First-principles data

Task: estimate the TM result for Ba2La2O2Se3 (C2/m).
Answer: volume 27.2 Å³ per atom

Q: What does DFT (LDA) give for Al2TeSe (P-6m2)?
A: The lowest optical phonon at the zone centre (negative if imaginary) is 22.84 cm⁻¹.